At the optB88-vdW//rev-vdW-DF2 level, the reaction SiICH2CHCH2* → CH2CHCH2* + SiI* on Si-terminated MnP-type RhSi(011) (axes b < a < c) (remark: the same calculation in rev-vdW-DF2 missed its lab check) shows a barrier height from the adsorbed reactant to the transition state of 0.88 eV. At the RPBE ΔSCF on r2SCAN+rVV10 geometries level, a C atom (bonded to 3 H and C; one of 3 alike) of intact adsorbed tBuNH2 on clean Si-Co-Si trilayer-terminated CoSi$_2$(111) (surface coverage 0.91 nm⁻²) (remark: its lab check passed, but had no case like this; the hole is probably overscreened in this small cell) shows a BE(C 1s) relative to the Fermi edge with single-line experimental calibration of 285.06 eV. At the r2SCAN level, a-Ga-Zn-O (Ga:Zn = 1:2) containing an H_i defect (-1 charge state, H–Zn bond lengths 1.58 Å and 1.96 Å, shortest H···O distance 2.61 Å) (remark: a learned potential made the glass; this method's wavenumbers just missed their lab check) shows a highest hydrogen mode frequency, harmonic of 1677 1/cm and a QTAIM charge of H of -0.39 e. According to r2SCAN, an O atom (bonded to 2 Ga and 2 Zn; 3.60 Å from the defect) at interstitial H (charge -1; as a hydroxyl; nearest metals Zn at 2.5 Å, In at 2.5 Å, In at 2.7 Å, Zn at 2.7 Å and Zn at 2.8 Å) in a-InGaZnO$_4$ cooled at a rate of 270 × 10¹² K/s (remark: such values missed their lab check; a learned potential made the glass; the structure isn't a minimum in HSE06; it may ionize in a larger cell; metals trap two of the electrons, and in HSE06 such forms are almost never as stable as charge +1; includes a lasting rearrangement of the glass) has a ¹⁷O C_Q of 2.55 MHz and an EFG asymmetry parameter η of 0.62. According to PBEsol ΔSCF on r2SCAN geometries, Ge at the Ga position paired with an O interstitial in beta-Ga$_2$O$_3$ (charge +1, on the Ga site with 6 O at 1.94 to 2.08 Å and the O site with 3 Ga at 1.84 to 1.94 Å, atom: Ge with 6 O at 1.85 to 1.98 Å, part of the defect) (remark: such values missed their lab check) has a Ge 2p binding energy minus that of germanium substituting for gallium in charge state +1 of -0.24 eV. According to r2SCAN on HSE06 geometries, N on C's site next to a vacancy of C in C [Fd-3m] (charge -1, spin 1, about C3v symmetry, nucleus: C with 4 C at 1.49 to 1.55 Å, 1.49 Å from the atom with the most spin, mean of 3 alike) has a local spin population from Voronoi analysis of -0.009 electrons. At the harmonic transition-state theory on RPBE//rev-vdW-DF2 level, the elementary step Ru(cyclo[C(CHCH$_3$)CHCHCHCHCH])(CH$_2$CHCHCH$_2$)(ads) → Ru(CH$_2$CHCHCH$_2$)(ads) + cyclo[C(CHCH$_3$)CHCHCHCHCH](ads) on the Ru(0001) surface (remark: the saddle has no imaginary mode on a rigid slab; the barrier may be too low, as DFT didn't follow the whole path) shows a log10 of the forward rate coefficient in s⁻¹ at 200 °C of 9.2, a log10 of the forward rate coefficient in s⁻¹ at 300 °C of 9.9, a log10 of the forward rate coefficient in s⁻¹ at 400 °C of 10.4 and a log10(k$_{rev}$/s⁻¹) at 300 °C, per site at unit coverages of 3.8. At the HSE06 on r2SCAN+rVV10 geometries level, cation-codoped polar orthorhombic HfO$_2$ containing Gd (6.25% of cation sites) and Nb (6.25% of cation sites) (fully relaxed, one Hf$_{28}$Gd$_2$Nb$_2$O$_{64}$ SQS, uniform shift-across (SA) switching path through Pbcm, O passing through the cation planes) (remark: 4f levels left out) shows a calculated VBM–CBM gap (at the transition state) of 4.72 eV. According to r2SCAN+rVV10//rev-vdW-DF2, the MoSi$_2$(10-11) surface reaction MoO$_2$Cl$_2$* → MoOCl$_2$* + O* (hexagonal crystal structure, Si-terminated slab) (remark: the same calculation in rev-vdW-DF2 missed its lab check; the barrier may be too low, as DFT didn't follow the whole path) has a barrier height from the adsorbed reactant to the transition state of 1.28 eV and a TS energy vs. gas-phase reactant of -2.52 eV. At the rev-vdW-DF2 on r2SCAN+rVV10 geometries level, one CO2 molecule in OSG network (SiCOH) of composition Si$_{22}$C$_{22}$O$_{33}$H$_{66}$ with as many CH3 groups as silicon atoms (at the migration bottleneck of one glass model, centred 1.48 Å from the nearest atom before gas insertion, tightest contact 2.48 Å from guest O to host H) (remark: not checked against measurements; the glass is a bond-switching model) shows an overall permeation barrier along the optimal minimum-energy path (MEP) through the glass, referenced to the isolated gas species of 0.18 eV and an E$_a$ for diffusion (highest transition state on the easiest route through the glass vs. the most stable site) of 0.49 eV. According to HSE06-D3//r2SCAN+rVV10, SiCl$_4$ on a GaN(10-10) slab terminated by one OH per top Ga atom and one H per top N atom (molecular adsorption, coverage 1.01 nm⁻²) (remark: not checked against measurements; at best metastable, as a reacted form is lower in r2SCAN+rVV10) has a binding energy to the surface (negative if bound) of -0.84 eV. According to HSE06 ΔSCF on r2SCAN geometries, a metal with a share of the trapped electrons at interstitial H (charge -1; with two electrons trapped on metals) in amorphous In-Ga-Zn-O (In:Ga:Zn = 4:2:3) (remark: not checked against measurements; a learned potential made the glass; some sites include a lasting rearrangement of the glass; most sites are probably less stable than at charge +1) has a 1σ spread of the Ga 2p core-level binding-energy shift over 4 sites where that atom is Ga of 0.19 eV. According to r2SCAN+rVV10, a surface O atom (bonded to 2 Hf, and to Mo of the adsorbate; 0.2 Å above the adsorbate-free surface's top heavy atom) beside reacted MoF6 (split into F5Mo (on Hf and O) and F (on Hf)) on pristine (-111) facet of m-HfO$_2$ (surface coverage 0.76 nm⁻²) (remark: other products may be lower) has a shortest O–Hf bond of 2.34 Å, a longest O–Hf bond of 2.36 Å and an interatomic distance of the O-Mo bond (substrate to adsorbate) of 1.80 Å. According to PBEsol, gadolinium-doped wurtzite AlN (25% of cation sites) (0 GPa, Al$_{36}$Gd$_{12}$N$_{48}$ quasirandom supercell, single configuration, one polar domain) (remark: not checked against measurements) has an e$_{33}$ of 1.83 C m⁻², an e$_{31}$ of -0.74 C m⁻², an e$_{15}$ of -0.44 C m⁻² and an e$_{31}$,f of -1.57 C m⁻². At the RPBE ΔSCF on r2SCAN+rVV10 geometries level, an O atom (bonded to C, and to Ti of the surface; one of 2 alike) of intact adsorbed CO2 on pristine TiN (100) facet (surface coverage 0.86 nm⁻²) (remark: not checked against measurements) shows an O 1s binding energy shift relative to O bonded to C in gas-phase CO$_2$ (work function of the adsorbate-free surface added) of -7.27 eV. According to ωB97M-V//ωB97X-D3(BJ), the gas-phase dissociative ionization e⁻ + TiCl3(OSiMe3) → TiCl2(OSiMe3)⁺ (rearranged) + Cl + 2 e⁻ (remark: not checked against measurements) has a thermochemical threshold at 0 K of 11.55 eV. At the rev-vdW-DF2 level, the reaction Ti(C2H5)CpCl2* → Ti(C2H4)CpCl2* + H* on Al-terminated Al3Ti(110) (remark: this method puts whole depositions too far uphill; a bond is so stretched that an adsorbate may be little more than its pieces) shows a reaction energy with each species adsorbed separately of 0.46 eV. At the r2SCAN ΔSCF on r2SCAN+rVV10 geometries level, a Si atom (in H7NSi3; bonded to 2 H and N, and to Si and Ti of the surface) of reacted trisilylamine (split into H8NSi3 (on Si and Ti) and H (on Si and Ti)) on bare (001) surface of C54-TiSi$_2$ (surface coverage 0.64 nm⁻²) (remark: not checked against measurements; the thin slab distorts; the surface is metastable, as it has a lower form; other products may be lower) shows a Si 2p3/2 XPS chemical shift vs. Si bonded to 3 H and N in the free SiH$_3$(NSi$_2$H$_6$) molecule, corrected by adding the work function of the surface without the adsorbate of -2.76 eV, an initial-state part of the Si 2p3/2 shift (relative to Si bonded to 3 H and N in gaseous SiH3(NSi2H6), after adding the adsorbate-free surface's work function) of 0.32 eV and a final-state (screening) part of the Si 2p3/2 shift (relative to Si bonded to 3 H and N in gaseous SiH3(NSi2H6), after adding the adsorbate-free surface's work function) of -3.08 eV. According to r2SCAN + Boltzmann transport with electron-phonon scattering, delta-Pd$_2$Al$_3$ (remark: this method missed its lab check) has a ρ$_a$(295 K), phonon-limited of 5.57 uOhm cm, a phonon-limited electrical resistivity along c at 295 K of 7.71 uOhm cm, a phonon-limited electrical resistivity at 295 K from the direction-averaged conductivity of 6.14 uOhm cm and an electron mean free path at 295 K, ρλ/ρ$_{ph}$ of 24.0 nm. According to LAK on r2SCAN geometries, an In atom (neighbours O at 2.12, 2.13, 2.17 and 2.26 Å; nearest metal In at 3.26 Å; 1.82 Å from the defect) with the most spin in its sphere at an O vacancy (charge +1; the missing O was bonded to 2 In and 1 Ga; nearest metals In at 1.8 Å, In at 2.1 Å, Ga at 2.6 Å, Ga at 3.2 Å and Ga at 3.4 Å) in amorphous In-Ga oxide (In:Ga = 2:1) (remark: not checked against measurements; a learned potential made the glass; the isotropic part lacks core polarization; this form is never the stable one in HSE06) has an isotropic hyperfine constant A$_{iso}$ of ¹¹⁵In of 4243 MHz, a ¹¹⁵In hyperfine interaction along the principal axis of weakest coupling of 4141 MHz, a ¹¹⁵In HFCC (intermediate-magnitude principal component) of 4145 MHz and a ¹¹⁵In A-tensor principal value (largest by absolute value) of 4443 MHz. At the rev-vdW-DF2 level, an ordered monolayer of the thiol C4H10S (R-SH → RS* + ½ H2, R = butyl) on clean Cu(100) (2-molecule cell, 5.26 molecules/nm²) (remark: this kind of calculation missed its lab check; without the metal adatoms that real thiolates bind) shows a ML thickness (top atom of uncoated substrate to top atom of film, leaving out H) of 6.4 Å. According to HSE06, vanadium at the Al position in AlN (remark: this method missed its lab check on levels) has a ZPL (e⁻ capture at q = +1) of 3.28 eV, a Franck-Condon shift d$_{FC}$ for capture of an electron by a center of charge +1 of 0.85 eV, an average phonon energy ⟨ħω⟩ for electron trapping at a defect of charge +1 of 96 meV, a Huang–Rhys factor (lower bound) for electron capture in the +1 charge state of 8.8, a classical nonradiative multiphonon (NMP) barrier for electron capture in charge state +1 of 1.75 eV and a peak emission energy E$_{em}$ for electron capture at charge +1 (if radiative) of 2.43 eV. According to HSE06-D3(BJ)//r2SCAN+rVV10, the reaction C11H19O2* + H* → Hthd at a full inhibitor layer of 2,2,6,6-tetramethyl-3,5-heptanedione (enol) (bound by Hthd + OH* → C11H19O2* + H2O; 1.8 per nm²) on amorphous Al2O3 with 7.2 OH per nm² (1.11 nm² cell) (remark: r2SCAN+rVV10 missed its lab check on layers' densities and losses; one patch of a glass that a learned potential made; the slab has a lower form) has an energy of reaction to the adsorbed products of 1.38 eV, a reaction energy to the separated products of 2.77 eV and a by-product desorption energy of 1.40 eV. At the rev-vdW-DF2 level, a single aluminum solute atom on a substitutional site 4.4 Å below the (110) surface of molybdenum shows an Al z-coordinate relative to the top atoms of the clean slab (positive towards vacuum) of -4.40 Å, an Al off-centering distance of 0.03 Å, a minimum Al–Mo interatomic distance of 2.74 Å, an AIM atomic charge q_Al of 0.96 e and a maximum relaxation distance of any host atom of 0.05 Å. At the PBE0-D3(BJ)//ωB97X-D3(BJ) level, the gas-phase dissociative electron attachment e⁻ + SnH3(OMe) → SnH3 + OCH3⁻ (remark: not checked against measurements) shows a thermochemical threshold at 0 K of 1.69 eV. At the HISS level, amorphous indium gallium zinc oxide (In:Ga:Zn = 3:1:1 in atomic ratio) with interstitial chlorine (relative to ½Cl$_2$ with E$_F$ at the conduction band minimum, for a site whose q = -1 configuration is chloride, Cl bridging two Ga atoms at 2.35 and 2.68 Å) (remark: a learned potential made the glass; not checked against measurements; one site in one model) shows a formation energy in charge state -1 of -0.15 eV. According to HSE06, an amorphous Al$_2$O$_3$ layer between Mo(110) electrodes (interface number 1) (remark: one small model of the interface; this method failed its lab check on electron barriers) has a valence band offset between the electrode Fermi level and the oxide VBM of 3.56 eV. At the r2SCAN molecular dynamics level, one impact of a neutral 25 eV He atom on bare Si(100), with buckled dimers (p(2×2)) (incident along the normal, on a line that passes 1.79 Å from Si at the top and 0.84 Å from Si 1.4 Å below the top, slab at 0 K, depths below the host's highest atom, negative above it) (remark: one trajectory, not a mean) shows a nearest-neighbor distance of the projectile at t = 0.4 fs of 3.01 Å, a nearest-neighbor distance of the projectile at t = 2.3 fs of 2.52 Å, a nearest-neighbor distance of the projectile at t = 4.1 fs of 2.12 Å, a nearest-neighbor distance of the projectile at t = 6.1 fs of 1.88 Å, a nearest-neighbor distance of the projectile at t = 8.1 fs of 1.53 Å and a nearest-neighbor distance of the projectile at t = 10.1 fs of 1.15 Å. According to scalar-relativistic r2SCAN, an isolated neutral Sr–W atom pair (head-on impact, CM-frame energies, lowest electronic state obtained) (remark: not checked against measurements) has a minimum interatomic separation R$_{min}$ in a collision at 300 eV of 0.940 Å, a minimum interatomic separation R$_{min}$ in a collision at 1000 eV of 0.695 Å and a minimum interatomic separation R$_{min}$ in a collision at 3000 eV of 0.513 Å. According to rev-vdW-DF2, AlBr2I adsorbed on Al-terminated γ-TiAl(110) (remark: this method missed its lab check) has a ΔE$_{ads}$ (negative for stable adsorption) of -2.19 eV and a formation energy ΔE$_f$ with respect to solid aluminum and gaseous HBr, HI and H$_2$ of -5.09 eV. At the r2SCAN level, wurtzite GaN with Y on 16.7% of the cation sites ((0001) film at +1% biaxial strain, one quasi-random Ga40Y8N48 cell, uniform polarization reversal through the layered hexagonal structure) shows a ferroelectric polarization P$_s$ along c, half of the total reversal 2P_s of 115.6 μC/cm². According to B2GP-PLYP-D3(BJ)//ωB97X-D3(BJ), the gas-phase dissociative ionization e⁻ + SiMe2(OMe) → SiMe(OMe) + CH3⁺ + 2 e⁻ (remark: not checked against measurements) has a thermochemical threshold at 0 K of 11.95 eV.